First-principles data

We ran DFT-r2SCAN on the (001) surface of rock-salt VC [Fm-3m] (10.3 Å film) and found that its N(E) within ~0.2 eV of EF is 0.559 states/eV per atom.
We ran DFT (LDA) on the (0001) surface of Fe₃Co₂ intermetallic [R3̄m, rhombohedral] (12.3 Å film) and found that its N(E) within ~0.2 eV of EF is 0.965 states/eV per atom, its spin polarization near EF is -34.52 % and its largest local magnetic moment (spin contribution) is 2.484 μB.